Simulation summary

amorphous indium gallium zinc oxide with an atomic ratio of In:Ga:Zn = 4:1:1, O atom (bonded to 3 In and 1 Zn; 3.73 Å from the defect) at interstitial H (charge +1; as a hydroxyl; nearest metals Ga at 2.6 Å, In at 2.6 Å, In at 2.8 Å, In at 3.0 Å and In at 3.3 Å) by LAK on r2SCAN geometries (remark: such values missed their lab check; a learned potential made the glass; the structure isn't a minimum in HSE06; includes a lasting rearrangement of the glass) => ¹⁷O QCC (C_Q) -2.36 MHz
amorphous In-Ga oxide (In:Ga = 3:1), O atom (bonded to 3 In and 1 Ga; 2.69 Å from the defect) at an O vacancy holding one H (charge -1; as H on metal; the missing O was bonded to 2 In and 2 Ga; nearest metals Ga at 1.8 Å, In at 2.3 Å, In at 2.6 Å, Ga at 3.4 Å and Ga at 3.5 Å) by r2SCAN (remark: such values missed their lab check; a learned potential made the glass; the structure isn't a minimum in HSE06; it may ionize in a larger cell; metals trap two of the electrons, and in HSE06 such forms are almost never as stable as charge +1; includes a lasting rearrangement of the glass) => ¹⁷O QCC (C_Q) -4.24 MHz, η_Q 0.33
amorphous Ga2O3, O atom (bonded to 3 Ga at 1.83 to 1.91 Å), defect-free, quenched sample 8 by HSE06 on r2SCAN geometries (remark: such values missed their lab check; a learned potential made the glass) => ¹⁷O QCC (C_Q) 5.96 MHz
amorphous indium zinc oxide with an atomic In:Zn ratio of 1:3, O atom (bonded to 1 In and 3 Zn; 3.37 Å from the defect) at an O vacancy holding one H (charge +1; as H on metal; the missing O was bonded to 1 In and 3 Zn; nearest metals Zn at 1.8 Å, In at 2.1 Å, Zn at 2.5 Å, Zn at 2.6 Å and Zn at 2.9 Å) by r2SCAN (remark: such values missed their lab check; a learned potential made the glass) => ¹⁷O QCC (C_Q) 4.30 MHz, η_Q 0.38
amorphous indium gallium zinc oxide with an atomic ratio of In:Ga:Zn = 1:2:1, O atom (bonded to 3 Ga and 1 Zn; 3.10 Å from the defect) at interstitial H (charge +1; as a hydroxyl; nearest metals Ga at 2.4 Å, Ga at 2.5 Å, Zn at 2.9 Å, In at 3.1 Å and Ga at 3.2 Å) by LAK on r2SCAN geometries (remark: such values missed their lab check; a learned potential made the glass) => ¹⁷O QCC (C_Q) -2.28 MHz
amorphous gallium zinc oxide with an atomic Ga:Zn ratio of 1:1, O atom (bonded to 2 Ga and 1 Zn; 3.54 Å from the defect) at an O vacancy with one H 3.9 Å away (charge -1; as H on metal; the missing O was bonded to 3 Ga; the metals nearest to the vacant site are Ga at 1.3 Å, Ga at 1.5 Å, Zn at 1.8 Å, Zn at 3.2 Å and Zn at 3.3 Å) by LAK on r2SCAN geometries (remark: such values missed their lab check; a learned potential made the glass; metals trap two of the electrons) => ¹⁷O QCC (C_Q) 5.24 MHz
amorphous In2O3, O atom (bonded to 4 In at 2.12 to 2.37 Å), defect-free, quenched sample 7 by HSE06 on r2SCAN geometries (remark: such values missed their lab check; a learned potential made the glass) => ¹⁷O QCC (C_Q) -2.01 MHz
amorphous indium zinc oxide with an atomic In:Zn ratio of 1:2, O atom (bonded to 1 In and 3 Zn at 1.97 to 2.16 Å) (the lower in coupling of 2 such), defect-free, quenched sample 4 by HSE06 on r2SCAN geometries (remark: such values missed their lab check; a learned potential made the glass) => ¹⁷O QCC (C_Q) -2.71 MHz
amorphous indium gallium zinc oxide with an atomic ratio of In:Ga:Zn = 1:3:6, O atom (bonded to 1 In, 1 Ga and 1 Zn at 1.85 to 2.11 Å), defect-free, quenched sample 8 by r2SCAN (remark: such values missed their lab check; a learned potential made the glass) => ¹⁷O QCC (C_Q) 3.27 MHz, η_Q 0.53
amorphous In-Ga-Zn oxide (In:Ga:Zn = 1:3:2), O atom (bonded to 1 In, 1 Ga and 1 Zn; 2.47 Å from the defect) at interstitial H (charge -1; as H on metal; nearest metals In at 1.8 Å, In at 2.3 Å, Ga at 2.4 Å, Ga at 2.7 Å and Ga at 3.1 Å) by LAK on r2SCAN geometries (remark: such values missed their lab check; a learned potential made the glass; usually not the lowest form at this charge; includes a lasting rearrangement of the glass; the sign means little, as η is near 1) => ¹⁷O QCC (C_Q) -4.77 MHz
amorphous gallium zinc oxide with an atomic Ga:Zn ratio of 1:2, O atom (bonded to 1 Ga and 3 Zn; to 1 Ga and 2 Zn without the defect; 2.78 Å from the defect) at interstitial H (charge -1; as H on metal; nearest metals Ga at 1.7 Å, Zn at 1.7 Å, Ga at 2.6 Å, Zn at 2.9 Å and Zn at 3.3 Å) by LAK on r2SCAN geometries (remark: such values missed their lab check; a learned potential made the glass; usually not the lowest form at this charge) => ¹⁷O QCC (C_Q) 3.51 MHz
amorphous In-Ga-Zn oxide (In:Ga:Zn = 10:1:1), O atom (bonded to 4 In at 2.05 to 2.28 Å), defect-free, quenched sample 7 by HSE06 on r2SCAN geometries (remark: such values missed their lab check; a learned potential made the glass) => ¹⁷O QCC (C_Q) -3.34 MHz
amorphous In-Ga-Zn oxide (In:Ga:Zn = 3:2:1), O atom (bonded to 1 In, 1 Ga and 2 Zn; 2.75 Å from the defect) at an O vacancy holding one H (charge -1; as H on metal; the missing O was bonded to 1 In, 2 Ga and 1 Zn; nearest metals Ga at 1.8 Å, In at 1.9 Å, Ga at 2.3 Å, Zn at 2.3 Å and Ga at 3.5 Å) by r2SCAN (remark: such values missed their lab check; a learned potential made the glass; metals trap two of the electrons, and in HSE06 such forms are almost never as stable as charge +1) => ¹⁷O QCC (C_Q) 2.62 MHz, η_Q 0.77
amorphous indium gallium oxide with an atomic In:Ga ratio of 1:2, O atom (bonded to 1 In and 2 Ga; 2.60 Å from the defect) at an O vacancy holding one H (charge -1; as H on metal; the missing O was bonded to 3 Ga; nearest metals Ga at 2.0 Å, Ga at 2.0 Å, Ga at 2.6 Å, In at 3.2 Å and Ga at 3.3 Å) by HSE06 on r2SCAN geometries (remark: such values missed their lab check; a learned potential made the glass; metals trap two of the electrons, and in HSE06 such forms are almost never as stable as charge +1) => ¹⁷O QCC (C_Q) 5.20 MHz
amorphous indium gallium zinc oxide with an atomic ratio of In:Ga:Zn = 2:3:1, O atom (bonded to 2 In and 1 Ga at 1.84 to 2.20 Å), defect-free, quenched sample 5 by HSE06 on r2SCAN geometries (remark: such values missed their lab check; a learned potential made the glass) => ¹⁷O QCC (C_Q) 5.43 MHz
amorphous indium zinc oxide with an atomic In:Zn ratio of 1:1, O atom (bonded to 3 In and 1 Zn; 3.32 Å from the defect) at interstitial H (charge +1; as a hydroxyl; nearest metals In at 2.6 Å, In at 2.7 Å, In at 2.7 Å, In at 2.8 Å and In at 2.9 Å) by LAK on r2SCAN geometries (remark: such values missed their lab check; a learned potential made the glass) => ¹⁷O QCC (C_Q) -1.87 MHz
amorphous In-Ga-Zn oxide (In:Ga:Zn = 5:1:3), O atom (bonded to 2 In and 2 Zn; 3.23 Å from the defect) at an O vacancy (charge 0; the missing O was bonded to 1 In, 1 Ga and 1 Zn; nearest metals Ga at 1.4 Å, Zn at 1.6 Å, In at 2.1 Å, Zn at 3.3 Å and Zn at 3.4 Å) by LAK on r2SCAN geometries (remark: such values missed their lab check; a learned potential made the glass) => ¹⁷O QCC (C_Q) -1.50 MHz
amorphous indium gallium zinc oxide with an atomic ratio of In:Ga:Zn = 1:4:1, O atom (bonded to 3 Ga at 1.85 to 1.97 Å), defect-free, quenched sample 7 by r2SCAN (remark: such values missed their lab check; a learned potential made the glass) => ¹⁷O QCC (C_Q) 6.26 MHz, η_Q 0.25
low-density amorphous structure of InGaZnO₄ at 5.53 grams per cubic centimetre, O atom (bonded to 2 In and 1 Ga; 2.78 Å from the defect) at an O vacancy with one H 3.2 Å away (charge -1; as H on metal; the missing O was bonded to 3 In and 1 Ga; the metals nearest to the vacant site are Zn at 1.4 Å, In at 1.8 Å, In at 2.3 Å, Ga at 3.0 Å and Ga at 3.5 Å) by r2SCAN (remark: such values missed their lab check; a learned potential made the glass; metals trap two of the electrons, and in HSE06 such forms are almost never as stable as charge +1; includes a lasting rearrangement of the glass; the sign means little, as η is near 1) => ¹⁷O QCC (C_Q) -4.62 MHz, η_Q 0.90
amorphous indium gallium oxide with an atomic In:Ga ratio of 1:5, O atom (bonded to 3 Ga; to 2 Ga without the defect; 2.53 Å from the defect) at interstitial H (charge -1; as H on metal; nearest metals Ga at 1.5 Å, In at 2.5 Å, Ga at 2.8 Å, Ga at 2.9 Å and Ga at 3.2 Å) by r2SCAN (remark: such values missed their lab check; a learned potential made the glass; usually not the lowest form at this charge) => ¹⁷O QCC (C_Q) 5.25 MHz, η_Q 0.51
amorphous indium zinc oxide with an atomic In:Zn ratio of 5:1, O atom (bonded to 2 In and 2 Zn; 3.75 Å from the defect) at an O vacancy holding one H (charge +1; as H on metal; the missing O was bonded to 3 In and 1 Zn; nearest metals In at 1.8 Å, In at 2.0 Å, Zn at 2.2 Å, In at 2.4 Å and In at 3.4 Å) by LAK on r2SCAN geometries (remark: such values missed their lab check; a learned potential made the glass; includes a lasting rearrangement of the glass) => ¹⁷O QCC (C_Q) 1.80 MHz
amorphous indium zinc oxide with an atomic In:Zn ratio of 2:1, O atom (bonded to 3 In and 1 Zn at 1.97 to 2.37 Å), defect-free, quenched sample 7 by r2SCAN (remark: such values missed their lab check; a learned potential made the glass) => ¹⁷O QCC (C_Q) -3.64 MHz, η_Q 0.86
amorphous indium gallium oxide with an atomic In:Ga ratio of 1:1, O atom (bonded to 2 In and 2 Ga at 2.00 to 2.36 Å), defect-free, quenched sample 6 by HSE06 on r2SCAN geometries (remark: such values missed their lab check; a learned potential made the glass) => ¹⁷O QCC (C_Q) -3.57 MHz
amorphous Ga-Zn oxide (Ga:Zn = 5:1), O atom (bonded to 2 Ga and 2 Zn at 1.90 to 2.11 Å), defect-free, quenched sample 8 by r2SCAN (remark: such values missed their lab check; a learned potential made the glass) => ¹⁷O QCC (C_Q) 2.52 MHz, η_Q 0.61